First-principles data

detailed balance with unit sticking on optB88-vdW//rev-vdW-DF2 run on (CH3)3CNH2 adsorbed on Mo(111) (remark: the same calculation in rev-vdW-DF2 missed its lab check on binding energies) finished: desorption rate constant at 200 °C, log10(k/s⁻¹) = 2.1, desorption rate constant at 300 °C, log10(k/s⁻¹) = 4.6, desorption rate constant at 400 °C, log10(k/s⁻¹) = 6.4
detailed balance with unit sticking on rev-vdW-DF2 run on N2H4 adsorbate on Ru(10-11) (remark: this method missed its lab check on binding energies) finished: desorption rate constant at 200 °C, log10(k/s⁻¹) = -1.6, desorption rate constant at 300 °C, log10(k/s⁻¹) = 1.7, desorption rate constant at 400 °C, log10(k/s⁻¹) = 3.9
detailed balance with unit sticking on optB88-vdW//rev-vdW-DF2 run on SiH3Cl(ads) on the mixed Ni–Si termination of NiSi(010) (unit cell edges b < a < c) (remark: the same calculation in rev-vdW-DF2 missed its lab check on binding energies; some starts fell apart, so it may be short-lived) finished: desorption rate constant at 200 °C, log10(k/s⁻¹) = 7.9, desorption rate constant at 300 °C, log10(k/s⁻¹) = 9.4, desorption rate constant at 400 °C, log10(k/s⁻¹) = 10.4
detailed balance with unit sticking on RPBE//rev-vdW-DF2 run on Al(CH3)2Cl/IrAl(110) with mixed Al/Ir termination (remark: the same calculation in rev-vdW-DF2 missed its lab check on binding energies) finished: desorption rate constant at 200 °C, log10(k/s⁻¹) = 10.0, desorption rate constant at 300 °C, log10(k/s⁻¹) = 11.4, desorption rate constant at 400 °C, log10(k/s⁻¹) = 12.4